DFT results

* gas-phase reaction Ga(nacnac)3 → Ga(nacnac)2 + nacnac, nacnac: N,N'-dimethyl-2,4-pentanediiminato: a collision-limit estimate on ωB97M(2)//PBE0-D3(BJ) (remark: not checked against measurements; the program warned about an electronic state) log10 of the upper limit to the high-pressure-limit rate constant (s⁻¹) at 200 °C -13.3, log10 of the upper limit to the high-pressure-limit rate constant (s⁻¹) at 300 °C -6.9, log10 of the upper limit to the high-pressure-limit rate constant (s⁻¹) at 400 °C -2.5
* gas-phase reaction CoCl2(tmeda) → CoCl2 + tmeda, tmeda: tetramethylethylenediamine: a collision-limit estimate on CCSD(T)//PBE0-D3(BJ) (remark: not checked against measurements) log10 of the upper limit to the high-pressure-limit rate constant (s⁻¹) at 200 °C -8.2, log10 of the upper limit to the high-pressure-limit rate constant (s⁻¹) at 300 °C -3.5, log10 of the upper limit to the high-pressure-limit rate constant (s⁻¹) at 400 °C -0.3
* the gas-phase reaction SiCl2(NH3) → SiCl2 + NH3: a collision-limit estimate on ωB97M(2)//PBE0-D3(BJ) (remark: not checked against measurements) log10 of the upper limit to the high-pressure-limit rate constant (s⁻¹) at 200 °C 7.8, log10 of the upper limit to the high-pressure-limit rate constant (s⁻¹) at 300 °C 9.4, log10 of the upper limit to the high-pressure-limit rate constant (s⁻¹) at 400 °C 10.5
* the gas-phase reaction Mo(C6H6)(CO)3 → Mo(C6H6)(CO)2 + CO: a collision-limit estimate on ωB97M-V//PBE0-D3(BJ) (remark: not checked against measurements) log10 of the upper limit to the high-pressure-limit rate constant (s⁻¹) at 200 °C -3.9, log10 of the upper limit to the high-pressure-limit rate constant (s⁻¹) at 300 °C 0.0, log10 of the upper limit to the high-pressure-limit rate constant (s⁻¹) at 400 °C 2.7
* gas-phase reaction AsPh3 → AsPh2 + Ph: a collision-limit estimate on ωB97M-V//PBE0-D3(BJ) (remark: not checked against measurements) log10 of the upper limit to the high-pressure-limit rate constant (s⁻¹) at 200 °C -13.6, log10 of the upper limit to the high-pressure-limit rate constant (s⁻¹) at 300 °C -7.6, log10 of the upper limit to the high-pressure-limit rate constant (s⁻¹) at 400 °C -3.4
* the gas-phase reaction InF3(NCMe) → InF3 + MeCN, NCMe: acetonitrile: a collision-limit estimate on r2SCAN-D4//PBE0-D3(BJ) (remark: not checked against measurements) log10 of the upper limit to the high-pressure-limit rate constant (s⁻¹) at 200 °C 4.8, log10 of the upper limit to the high-pressure-limit rate constant (s⁻¹) at 300 °C 6.9, log10 of the upper limit to the high-pressure-limit rate constant (s⁻¹) at 400 °C 8.4
* gas-phase reaction SnCl3I → SnCl3 + I: a collision-limit estimate on CCSD(T)//PBE0-D3(BJ) (remark: not checked against measurements) log10 of the upper limit to the high-pressure-limit rate constant (s⁻¹) at 200 °C -9.5, log10 of the upper limit to the high-pressure-limit rate constant (s⁻¹) at 300 °C -4.9, log10 of the upper limit to the high-pressure-limit rate constant (s⁻¹) at 400 °C -1.7
* gas-phase reaction Mn(tfac)2 → Mn(tfac) + tfac, tfac: trifluoroacetylacetonato: a collision-limit estimate on r2SCAN-D4//PBE0-D3(BJ) (remark: not checked against measurements) log10 of the upper limit to the high-pressure-limit rate constant (s⁻¹) at 200 °C -28.2, log10 of the upper limit to the high-pressure-limit rate constant (s⁻¹) at 300 °C -19.7, log10 of the upper limit to the high-pressure-limit rate constant (s⁻¹) at 400 °C -13.7
* gas-phase reaction BMe3 → BMe2 + Me: a collision-limit estimate on PBE0-D3(BJ) (remark: not checked against measurements) log10 of the upper limit to the high-pressure-limit rate constant (s⁻¹) at 200 °C -27.6, log10 of the upper limit to the high-pressure-limit rate constant (s⁻¹) at 300 °C -19.5, log10 of the upper limit to the high-pressure-limit rate constant (s⁻¹) at 400 °C -13.7
* gas-phase reaction ScCl3(AsH3) → ScCl3 + AsH3: a collision-limit estimate on CCSD(T)//PBE0-D3(BJ) (remark: not checked against measurements) log10 of the upper limit to the high-pressure-limit rate constant (s⁻¹) at 200 °C 8.1, log10 of the upper limit to the high-pressure-limit rate constant (s⁻¹) at 300 °C 9.6, log10 of the upper limit to the high-pressure-limit rate constant (s⁻¹) at 400 °C 10.7
* gas-phase reaction Co(dmae)3 → Co(dmae)2 + dmae, dmae: 2-dimethylaminoethoxo: a collision-limit estimate on r2SCAN-D4//PBE0-D3(BJ) (remark: not checked against measurements; a ground state's spin is unsure) log10 of the upper limit to the high-pressure-limit rate constant (s⁻¹) at 200 °C 3.3, log10 of the upper limit to the high-pressure-limit rate constant (s⁻¹) at 300 °C 6.3, log10 of the upper limit to the high-pressure-limit rate constant (s⁻¹) at 400 °C 8.4
* the gas-phase reaction Cr(CO)5(NH3) → Cr(CO)5 + NH3: a collision-limit estimate on r2SCAN-D4//PBE0-D3(BJ) (remark: not checked against measurements) log10 of the upper limit to the high-pressure-limit rate constant (s⁻¹) at 200 °C 4.0, log10 of the upper limit to the high-pressure-limit rate constant (s⁻¹) at 300 °C 6.4, log10 of the upper limit to the high-pressure-limit rate constant (s⁻¹) at 400 °C 8.1
* gas-phase reaction AlH → Al + H: a collision-limit estimate on PBE0-D3(BJ) (remark: not checked against measurements) log10 of the upper limit to the high-pressure-limit rate constant (s⁻¹) at 200 °C -15.9, log10 of the upper limit to the high-pressure-limit rate constant (s⁻¹) at 300 °C -10.4, log10 of the upper limit to the high-pressure-limit rate constant (s⁻¹) at 400 °C -6.6
* gas-phase reaction [Zn(SiH3)2]2 → 2 Zn(SiH3)2: a collision-limit estimate on ωB97M(2)//PBE0-D3(BJ) (remark: not checked against measurements) log10 of the upper limit to the high-pressure-limit rate constant (s⁻¹) at 200 °C 12.9
* gas-phase reaction BCl2(acac) → BCl(acac) + Cl, acac: acetylacetonato: a collision-limit estimate on PBE0-D3(BJ) (remark: not checked against measurements) log10 of the upper limit to the high-pressure-limit rate constant (s⁻¹) at 200 °C -18.2, log10 of the upper limit to the high-pressure-limit rate constant (s⁻¹) at 300 °C -12.1, log10 of the upper limit to the high-pressure-limit rate constant (s⁻¹) at 400 °C -7.7
* gas-phase reaction WCl5(NH2) → WCl4(NH2) + Cl: a collision-limit estimate on r2SCAN-D4//PBE0-D3(BJ) (remark: not checked against measurements) log10 of the upper limit to the high-pressure-limit rate constant (s⁻¹) at 200 °C -6.5, log10 of the upper limit to the high-pressure-limit rate constant (s⁻¹) at 300 °C -2.4, log10 of the upper limit to the high-pressure-limit rate constant (s⁻¹) at 400 °C 0.5
* gas-phase reaction Ga(SiH3)Cl2 → GaCl2 + SiH3: a collision-limit estimate on PBE0-D3(BJ) (remark: not checked against measurements) log10 of the upper limit to the high-pressure-limit rate constant (s⁻¹) at 200 °C -13.3, log10 of the upper limit to the high-pressure-limit rate constant (s⁻¹) at 300 °C -7.9, log10 of the upper limit to the high-pressure-limit rate constant (s⁻¹) at 400 °C -4.2
* gas-phase reaction SnCl3(NH2) → SnCl3 + NH2: a collision-limit estimate on CCSD(T)//PBE0-D3(BJ) (remark: not checked against measurements) log10 of the upper limit to the high-pressure-limit rate constant (s⁻¹) at 200 °C -15.5, log10 of the upper limit to the high-pressure-limit rate constant (s⁻¹) at 300 °C -9.7, log10 of the upper limit to the high-pressure-limit rate constant (s⁻¹) at 400 °C -5.6
* gas-phase reaction BBr3(NMe3) → BBr3 + NMe3: a collision-limit estimate on ωB97M(2)//PBE0-D3(BJ) (remark: not checked against measurements) log10 of the upper limit to the high-pressure-limit rate constant (s⁻¹) at 200 °C 3.5, log10 of the upper limit to the high-pressure-limit rate constant (s⁻¹) at 300 °C 6.2, log10 of the upper limit to the high-pressure-limit rate constant (s⁻¹) at 400 °C 8.1
* the gas-phase reaction [Y(SH)3]2 → 2 Y(SH)3: a collision-limit estimate on ωB97M(2)//PBE0-D3(BJ) (remark: not checked against measurements) log10 of the upper limit to the high-pressure-limit rate constant (s⁻¹) at 200 °C -10.7, log10 of the upper limit to the high-pressure-limit rate constant (s⁻¹) at 300 °C -5.3, log10 of the upper limit to the high-pressure-limit rate constant (s⁻¹) at 400 °C -1.6
* the gas-phase reaction AlF3(PH3) → AlF3 + PH3: a collision-limit estimate on ωB97M-V//PBE0-D3(BJ) (remark: not checked against measurements) log10 of the upper limit to the high-pressure-limit rate constant (s⁻¹) at 200 °C 8.2, log10 of the upper limit to the high-pressure-limit rate constant (s⁻¹) at 300 °C 9.7, log10 of the upper limit to the high-pressure-limit rate constant (s⁻¹) at 400 °C 10.7
* the gas-phase reaction Zr(NMe2)3(hfac) → Zr(NMe2)3 + hfac, hfac: hexafluoroacetylacetonato: a collision-limit estimate on ωB97M(2)//PBE0-D3(BJ) (remark: not checked against measurements) log10 of the upper limit to the high-pressure-limit rate constant (s⁻¹) at 200 °C -38.4, log10 of the upper limit to the high-pressure-limit rate constant (s⁻¹) at 300 °C -28.0, log10 of the upper limit to the high-pressure-limit rate constant (s⁻¹) at 400 °C -20.7
* gas-phase reaction Ir(hfac)(cod) → Ir(cod) + hfac, cod: 1,5-cyclooctadiene, hfac: hexafluoroacetylacetonato: a collision-limit estimate on ωB97M-V//PBE0-D3(BJ) (remark: not checked against measurements) log10 of the upper limit to the high-pressure-limit rate constant (s⁻¹) at 200 °C -35.5, log10 of the upper limit to the high-pressure-limit rate constant (s⁻¹) at 300 °C -25.4, log10 of the upper limit to the high-pressure-limit rate constant (s⁻¹) at 400 °C -18.3
* gas-phase reaction ZrF4(NMe3) → ZrF4 + NMe3: a collision-limit estimate on r2SCAN-D4//PBE0-D3(BJ) (remark: not checked against measurements) log10 of the upper limit to the high-pressure-limit rate constant (s⁻¹) at 200 °C 6.6, log10 of the upper limit to the high-pressure-limit rate constant (s⁻¹) at 300 °C 8.6, log10 of the upper limit to the high-pressure-limit rate constant (s⁻¹) at 400 °C 10.0